compound & system & functional & remark & E$_{seg}$ at the most favorable segregation site, relative to a substitutional site in bulk Ir (negative if bound) [eV] \\
\hline
Si at the Σ7 (321)[-111] symmetric tilt grain boundary in fcc Ir & one solute atom per 0.83 nm² & r²SCAN & this method missed its lab check & -0.91 \\